When one impact of a neutral 5 eV F atom on freestanding monolayer h-BN (incident along the normal, aimed at a point 0.1 Å from the highest B atom, on a line that passes 0.10 Å from B at the top and 1.38 Å from N at the top, slab at 0 K) is calculated with r2SCAN molecular dynamics (remark: one trajectory, not a mean), the F projectile depth at deepest penetration (from the topmost host atom, positive downward) is -1.23 Å, the shortest distance reached between the projectile and any boron atom is 1.07 Å, the shortest distance reached between the projectile and any nitrogen atom is 1.92 Å, the maximum B recoil energy in the slab is 3.13 eV and the maximum N recoil energy in the slab is 0.81 eV.